Calculated properties

Within HSE06 hybrid DFT, the point defect Re_Y in Al₃YN₄ (space group Cm) (an ordered alloy) (remark: spin-orbit coupling matters here, and is left out; less sure for a partly filled d or f shell; a charge may not be stable; the host's gap may be too narrow) is found to have an ε(0/2-) − Ev of 3.47 eV and an Ec − ε(0/2-) of 0.26 eV.
Within HSE06 ΔSCF on r2SCAN+rVV10 geometries, an N atom (in C6H18N3Ta; bonded to 2 C and Ta; one of 3 alike) of the adsorbed product of the step O-H* + O-Ta(NMe2)4* → (O)2Ta(NMe2)3* + HNMe2 (earlier: Ta(NMe2)5 binds at O-H and loses NMe2 as HNMe2) on a-Ta₂O₅ with OH coverage of 4.7 nm⁻² (coverage 0.79 per nm²) (remark: not checked against measurements; one small patch, and a learned potential made the glass; the surface is metastable, as it has a lower form; the product may have lower forms) is found to have a core-level N 1s binding-energy shift relative to N bonded to 2 C and Ta in gaseous Ta(NMe2)5, a mean over 5 such atoms of 0.80 eV.